* Ir growth on Ir(211) by thermal ALD, half-cycle A: Ir(acac)(CO)2, half-cycle B: H2O, doses: 10 Pa for 2 s then 100 Pa for 10 s, with 5 s purges, acac: acetylacetonate: a mean-field microkinetic model on optB88-vdW//rev-vdW-DF2 (worse than guessing on published processes) (remark: this model missed its lab check; every site acts as a step edge in the model; the precursor already loosens a ligand as it lands; the model has no sink for the precursor's carbon, so any that stays limits growth; self-limited growth, with solid C favoured) net Ir growth per cycle (200 °C) 4.6 atoms/nm²